Computed values

NbCo2Cu in Fm-3m, #225, (001) in-plane biaxial strain of +1.5% / HSE06 / volume per atom 12.2 Å³ per atom
Ca2RhLiN in P4/mmm, #123 / PET-OMat-S (machine-learned potential) / volume per atom 19.6 Å³ per atom
BaP3 in C2/m, #12, (100) in-plane biaxial strain of +1% / PBEsol / strain-induced change in total energy 1.257 meV atom⁻¹ / average in-plane normal stress (+ tensile, − compressive) 0.880 GPa
Nb2TaMo2 in I4/mmm / PBEsol / lowest zone-center optical phonon frequency (negative if imaginary) 91.81 1/cm / phonon-limited in-plane resistivity ρ_ab at 300 K 6.764 μΩ·cm / c-axis ρ_e-ph at 300 K 8.482 μΩ·cm / electron-phonon coupling constant λ 0.431 / average distance an electron travels between collisions at 300 K 9.579 nm
VTe2 in P-3m1 / r2SCAN+rVV10 / net spin moment 0.44 μB/atom
LiFePb2O6 in R3, #146 / MACE-MPA-0 (machine-learned potential) / volume per atom 12.7 Å³ per atom
YRu in P63/mmc / MACE-MPA-0 (machine-learned potential) (remark: without LO-TO splitting) / highest Γ-point phonon frequency 266 1/cm
Sc2TaNbGe2 in P-4m2, #115 / HSE06 / volume per atom 18.9 Å³ per atom
CdGa4P4Se in R3m, #160, +1% axial strain along [0001] at fixed cross-section / r2SCAN / lowest zone-center optical phonon frequency (negative if imaginary) 38.35 1/cm / relative permittivity ε_r (electronic contribution, averaged over directions) 9.101 / n_avg (long-wavelength limit, mean over directions) 3.017
HfSi2C3 in P3m1 / TASK / harmonic average of the effective mass of holes over crystal directions 2.139 m_e
InAu2AsS4 in P1, #1 / PBEsol / ρ_calc 6.206 g/cm³ / mean nearest-neighbor separation 2.321 angstrom / lattice parameter b 6.144 angstrom / unit-cell edge length c 6.578 angstrom / average first-shell bond length around the S site 2.477 angstrom
WHfSi2 in Imm2, #44 / vdW-DF-cx / theoretical band gap E_g 0.00 eV